| Compound | Space group | System | Functional | Nuclear quadrupole coupling constant of ¹⁷O [MHz] | Spin-up minus spin-down electron count in the atom's Voronoi cell [electrons] |
|---|---|---|---|---|---|
| monoclinic ZrO2 | P21/c | Ti on Zr's site, charge -1, spin 1/2, about C1 symmetry, nucleus: O with 1 Ti at 2.03 Å and 2 Zr at 2.04 to 2.11 Å, 2.03 Å from the atom with the most spin | r2SCAN on HSE06 geometries | -1.06 | 0.012 |